Computed values

OsO2F4 (P61), +1% biaxial strain in the (0001) plane | DFT (LDA) | volume: 11.9 Å³ per atom
SnHg4Se2Te3 (R3m, #160) | PET-MAD-S 1.6 (machine-learned potential) | volume: 27.2 Å³ per atom
Ta6WPd (I4/mmm, #139) | DFT-r2SCAN | volume: 17.3 Å³ per atom
Ta2Ge (I4/mcm, #140) | DFT-HSE06 | volume: 16.7 Å³ per atom